When Al(Me-amd)I adsorbed on Al/Ni-terminated NiAl(110) (Me-amd: N,N'-dimethylacetamidinate) is calculated with optB88-vdW//rev-vdW-DF2 (remark: the same calculation in rev-vdW-DF2 missed its lab check), the formation energy w.r.t. Al(s) + CH4(g) + NH3(g) + HI(g) + H2(g) is 0.37 eV.
When a peroxide defect formed by hole self-trapping (charge state +2) in amorphous In-Ga-Zn-O (In:Ga:Zn = 3:1:2) (on atoms within a few Å of an O site at the top of the valence band, originally bonded to Ga at 1.97 Å, Zn at 1.97 Å, Zn at 2.01 Å, Zn at 2.03 Å, Fermi level at the conduction band minimum, against the perfect film) is calculated with r2SCAN meta-GGA (remark: a learned potential made the glass; not checked against measurements, and a related check on crystals missed; one site in one model; the holes would rather be in the valence band), the E_f (q = +2) is 2.50 eV.
When one H substituting for O in amorphous In-Sn-Zn oxide (In:Sn:Zn = 3:1:2) (mean over sites, Fermi level at the conduction band minimum, against ½O2 and ½H2) is calculated with HSE06 hybrid DFT (remark: a learned potential made the glass; not checked against measurements), the E_f (q = +1) is 2.59 eV.
When vacant O site near the boundary between non-crystalline HfO2 and non-crystalline InGaZnO4 (0.1 Å into the amorphous InGaZnO4 from interface 2, at a site bonded to 2 Hf + 1 In + 1 Zn, Fermi level at the VBM of amorphous InGaZnO4, against O2 molecules) is calculated with HISS (remark: one site in one model; not checked against measurements), the E_f (q = 0) is 5.75 eV.
We ran optB88-vdW//rev-vdW-DF2 on the adsorbed Ta(CH3O)(NH) species on the N-terminated (10-11) facet of ε-phase TaN (remark: the same calculation in rev-vdW-DF2 missed its lab check) and found that its formation energy w.r.t. Ta(s) + CH4(g) + H2O(g) + NH3(g) + H2(g) is -2.16 eV.
We ran rev-vdW-DF2 on Si-terminated hexagonal MoSi2(10-11) with adsorbed CH3C(CH)CH2 (remark: this method missed its lab check) and found that its formation energy with CH4(g) and H2(g) as reference states is 2.74 eV.
When interstitial oxygen in amorphous gallium zinc oxide (Ga:Zn = 2:1) (at a site where it rests at charge 0 as a peroxide ion, with O bonded to Ga at 2.06 Å, Ga at 2.22 Å, and O bonded to Ga at 1.95 Å, Ga at 2.08 Å, Fermi level at the conduction band minimum, against ½O2) is calculated with r2SCAN meta-GGA (remark: a learned potential made the glass; not checked against measurements, and a related check on crystals missed; a single hole may be bound too weakly; one site in one model), the E_f (q = -1) is -0.20 eV.
We ran rev-vdW-DF2 on CH2C(CH2)C(CH)CH on CsCl-structured RuSi(110), mixed Ru/Si termination (remark: this method missed its lab check; the surface itself rearranges) and found that its formation energy with CH4(g) and H2(g) as reference states is 6.96 eV.
We ran HISS on O-site N in amorphous Ga-Zn mixed oxide ([Ga]:[Zn] = 5:1) (at an O site originally bonded to Ga at 1.81 Å, Ga at 1.87 Å, Ga at 1.96 Å, Fermi level at the conduction band minimum, against ½N2 and ½O2) (remark: a learned potential made the glass; not checked against measurements, and a related check on crystals missed; one site in one model) and found that its E_f (q = +1) is 7.16 eV and its E_f (q = -1) is 2.91 eV.
When adsorbed RhCl(CO) on the Si-terminated (011) surface of MnP-type RhSi (axis convention b < a < c) is calculated with r2SCAN+rVV10//rev-vdW-DF2 (remark: the same calculation in rev-vdW-DF2 missed its lab check; some starts fell apart, so it may be short-lived), the formation energy w.r.t. Rh(s) + CH4(g) + H2O(g) + HCl(g) + H2(g) is 0.28 eV.
We ran rev-vdW-DF2 on RuO(EtCp) adsorbed on Ru(10-15) (remark: this method missed its lab check) and found that its ΔE_form (ref. Ru(s), CH4(g), H2O(g), H2(g)) is 4.37 eV.
We ran optB88-vdW//rev-vdW-DF2 on RhI adsorbed on RhAl(110) exposing both Al and Rh atoms (remark: the same calculation in rev-vdW-DF2 missed its lab check) and found that its formation energy referenced to solid Rh and gas-phase HI and H2 is -1.16 eV.
When cyclo[CH2CHCHCHCH2CHCHCH] on Si-terminated PtSi(011) (axes b < a < c) is calculated with optB88-vdW//rev-vdW-DF2 (remark: the same calculation in rev-vdW-DF2 missed its lab check), the formation energy with CH4(g) and H2(g) as reference states is 6.73 eV.
We ran rev-vdW-DF2 on Mo(PF3) adsorbed on the Si-terminated Mo3Si(110) surface (remark: this method missed its lab check) and found that its ΔE_form (ref. Mo(s), HF(g), PH3(g), H2(g)) is -1.61 eV.
When SiHOC(CH3)(CHC(CH3)(O)) adsorbed at the Si-terminated (111) face of NiSi2 is calculated with optB88-vdW//rev-vdW-DF2 (remark: the same calculation in rev-vdW-DF2 missed its lab check), the ΔE_form (ref. CH4(g), H2O(g), SiH4(g), H2(g)) is 3.03 eV.
When interstitial oxygen in amorphous indium gallium oxide (In:Ga = 1:2) (at a site where it rests at charge 0 as a peroxide ion, with O bonded to Ga at 2.00 Å, In at 2.27 Å, and O bonded to Ga at 1.91 Å, Ga at 2.02 Å, Fermi level at the conduction band minimum, against ½O2) is calculated with HSE06 hybrid DFT (remark: a learned potential made the glass; not checked against measurements, and a related check on crystals missed; a single hole may be bound too weakly; one site in one model), the E_f (q = -1) is 0.20 eV.
When Cp adsorbed on Ir(111) precovered with 5.8 O per nm² (1.03 nm² cell) is calculated with optB88-vdW//rev-vdW-DF2 (remark: the same calculation in rev-vdW-DF2 missed its lab check on clean surfaces), the formation energy with CH4(g) and H2(g) as reference states is 4.09 eV and the adsorption energy relative to that on the clean surface (positive = destabilized) is 0.29 eV.
We ran rev-vdW-DF2 on CH3CHNHCH3 adsorbed on Rh(111) (remark: this method missed its lab check) and found that its E_form (ref. CH4(g), NH3(g), H2(g)) is 1.31 eV.
We ran r2SCAN+rVV10//rev-vdW-DF2 on Co(CH3C(O)CHC(CH2)O)/Co(0001) (remark: the same calculation in rev-vdW-DF2 missed its lab check) and found that its ΔE_form (ref. Co(s), CH4(g), H2O(g), H2(g)) is 5.52 eV.
When Mo(OH) on Mo(111) is calculated with optB88-vdW//rev-vdW-DF2 (remark: the same calculation in rev-vdW-DF2 missed its lab check), the formation energy referenced to solid Mo and gas-phase H2O and H2 is -1.45 eV.
When interstitial O in a non-crystalline In-Ga-Zn mixed oxide (In:Ga:Zn = 4:2:3 by moles of metal) (at a site where it rests at charge 0 as a peroxide ion, with O bonded to Ga at 1.96 Å, Zn at 2.07 Å, and O bonded to Zn at 2.19 Å, In at 2.29 Å, In at 2.37 Å, Fermi level at the conduction band minimum, against ½O2) is calculated with r2SCAN meta-GGA (remark: a learned potential made the glass; not checked against measurements, and a related check on crystals missed; one site in one model), the E_f (q = 0) is 0.64 eV and the E_f (q = -2) is -0.08 eV.
When N adatom on Co/Si-terminated CoSi2(110) is calculated with RPBE//rev-vdW-DF2 (remark: the same calculation in rev-vdW-DF2 missed its lab check), the formation energy with NH3(g) and H2(g) as reference states is 0.93 eV.
We ran HSE06 (relaxed in HSE06) on interstitial O in a non-crystalline In-Ga-Zn mixed oxide (In:Ga:Zn = 1:2:1 by moles of metal) (at a site where it rests at charge 0 as a peroxide ion, with O bonded to In at 2.14 Å, In at 2.20 Å, and O bonded to Zn at 2.01 Å, Zn at 2.21 Å, In at 2.25 Å, Fermi level at the conduction band minimum, against ½O2) (remark: a learned potential made the glass; not checked against measurements, and a related check on crystals missed; one site in one model) and found that its E_f (q = 0) is 0.55 eV, its E_f (q = -1) is 0.40 eV and its E_f (q = -2) is -1.04 eV.
When CNH adsorbed on NiSi(111) exposing both Ni and Si atoms is calculated with RPBE//rev-vdW-DF2 (remark: the same calculation in rev-vdW-DF2 missed its lab check), the E_form (ref. CH4(g), NH3(g), H2(g)) is 2.43 eV.
We ran r2SCAN+rVV10//rev-vdW-DF2 on CH3CH2CHC on W(110) (remark: the same calculation in rev-vdW-DF2 missed its lab check) and found that its formation energy with CH4(g) and H2(g) as reference states is 2.19 eV.
We ran HSE06 hybrid DFT on interstitial H near the interface of orthorhombic Hf0.5Zr0.5O2(100) on amorphous SiO2 (2.7 Å into the amorphous SiO2 from interface 2, bonded to 1 O at charge +1, bonded to 1 Si + 1 Zr at charge -1, Fermi level at the VBM of orthorhombic Hf0.5Zr0.5O2, against H2 molecules) (remark: one site in one model; its depth differs with its charge; not checked against measurements) and found that its E_f (q = +1) is -4.42 eV and its E_f (q = -1) is 4.61 eV.
We ran HSE06 (relaxed in HSE06) on interstitial O in a non-crystalline In-Ga-Zn mixed oxide (In:Ga:Zn = 1:1:4 by moles of metal) (at a site where it rests at charge 0 as a peroxide ion, with O bonded to Zn at 2.00 Å, In at 2.23 Å, and O bonded to Zn at 1.97 Å, Zn at 1.98 Å, Fermi level at the conduction band minimum, against ½O2) (remark: a learned potential made the glass; not checked against measurements, and a related check on crystals missed; one site in one model; includes a lasting rearrangement of the glass) and found that its E_f (q = -2) is -1.30 eV.
When F_O in a-Ga2O3 (at an O site originally bonded to Ga at 1.83 Å, Ga at 1.91 Å, Ga at 1.92 Å, Fermi level at the conduction band minimum, against ½F2 and ½O2) is calculated with DD-PBE0 (remark: a learned potential made the glass; not checked against measurements; one site in one model; the ion has left its site, so it's more like an interstitial near a neutral vacancy), the E_f (q = -1) is -0.03 eV.
When V_O near the a-Al2O3/β-Ga2O3(-201) interface (2.6 Å into the amorphous Al2O3 from interface 2, at a site bonded to 3 Al, Fermi level at the VBM of β-Ga2O3, against O2 molecules) is calculated with HSE06 hybrid DFT (remark: one site in one model; includes a wider rearrangement of the stack; not converged with the cell's size; a lower structure may be missing; not checked against measurements), the E_f (q = +2) is -1.46 eV.
We ran HSE06 hybrid DFT on interstitial H in amorphous In-Ga-Zn oxide (In:Ga:Zn = 3:2:1) (mean over 4 sites with 2 In + 1 Zn around the hydroxyl's O, Fermi level at the conduction band minimum, against ½H2) (remark: a learned potential made the glass; not checked against measurements) and found that its E_f (q = +1) is -0.77 eV.
When Ta(N(CH3)2)3 adsorbed on Si-terminated TaSi2(10-12) is calculated with RPBE//rev-vdW-DF2 (remark: the same calculation in rev-vdW-DF2 missed its lab check), the ΔE_form (ref. Ta(s), CH4(g), NH3(g), H2(g)) is 5.60 eV.
When interstitial O near the interface of amorphous SiO2 on amorphous InGaZnO4 (1.6 Å into the amorphous SiO2 from interface 2, bonded to 2 O at charge +2, bonded to 2 Si at charge -2, Fermi level at the VBM of amorphous InGaZnO4, against O2 molecules) is calculated with HSE06 hybrid DFT (remark: one site in one model; its depth differs with its charge; not checked against measurements), the E_f (q = +2) is 2.44 eV and the E_f (q = +1) is 1.78 eV.